DFT results

Crystal  Space group  Case  Method  Remark  Result
HfTi<sub>2</sub>V<sub>6</sub>Mn<sub>3</sub>  No. 71  -1.2% biaxial strain in the (001) plane  HISS  -  density of electronic states g(E) within roughly 0.4 eV on either side of the Fermi level 0.587 states/eV per atom; strain energy 5.175 meV atom⁻¹; average in-plane stress (tensile positive) -5.329 GPa
In<sub>4</sub>GaN<sub>5</sub>  No. 44  -  PET-OMat-S (machine-learned potential)  -  minimum optical phonon frequency ω<sub>min</sub> at the Γ point (imaginary modes negative) 79.57 cm⁻¹
LuAuOSe  No. 67  -  r²SCAN  -  minimum optical phonon frequency ω<sub>min</sub> at the Γ point (imaginary modes negative) 26.82 cm⁻¹
FeGa  No. 63  -  r²SCAN  not the ground state  minimum optical phonon frequency ω<sub>min</sub> at the Γ point (imaginary modes negative) 76.46 cm⁻¹
Zn<sub>3</sub>MoO<sub>6</sub>  No. 146  -  r²SCAN  -  hole conductivity effective mass (directional harmonic mean) 1.024 mₑ
Mg<sub>3</sub>Zn<sub>2</sub>O<sub>5</sub>  No. 12  -  r²SCAN  -  minimum optical phonon frequency ω<sub>min</sub> at the Γ point (imaginary modes negative) 139.2 cm⁻¹; relative permittivity ε<sub>r</sub> (electronic contribution, averaged over directions) 3.608; directionally averaged long-wavelength refractive index 1.899
HfZrPt<sub>2</sub>Se<sub>4</sub>Te<sub>4</sub>  No. 12  -  HSE12  -  calculated band gap E<sub>g</sub> 0.00 eV
ScZr<sub>2</sub>AgCu<sub>2</sub>Al<sub>3</sub>  No. 38  -  PET-OMAD-S (machine-learned potential)  -  G<sub>H</sub> 54.75 GPa; Young's modulus (Voigt–Reuss–Hill average) 140.5 GPa; Voigt-Reuss-Hill Poisson ratio ν<sub>VRH</sub> 0.283; polycrystalline longitudinal sound velocity 5.536 km s⁻¹; transverse sound velocity v<sub>t</sub> of the polycrystalline aggregate 3.045 km s⁻¹; Debye temperature from elastic wave velocities 393.2 K
Na<sub>3</sub>WO<sub>3</sub>F<sub>3</sub>  No. 146  -  PET-MAD-S 1.6 (machine-learned potential)  -  elastic constant C<sub>44</sub> 29.32 GPa; Voigt-Reuss-Hill Poisson ratio ν<sub>VRH</sub> 0.272; polycrystalline longitudinal sound velocity 4.439 km s⁻¹; transverse sound velocity v<sub>t</sub> of the polycrystalline aggregate 2.483 km s⁻¹; Debye temperature from elastic wave velocities 348.6 K
Fr2KLuI6  Fm-3m  -  PET-MAD-S 1.6 (machine-learned potential)  without LO-TO splitting  highest Γ-point phonon frequency 136 cm⁻¹
YScGe<sub>2</sub>O<sub>7</sub>  No. 5  -  GGA-PBEsol  -  ε(0) 12.3
RbAlBr<sub>5</sub>Cl  No. 1  -  r2SCAN+D3(BJ)-ATM  -  relative permittivity ε<sub>r</sub> (electronic contribution, averaged over directions) 2.733; directionally averaged long-wavelength refractive index 1.653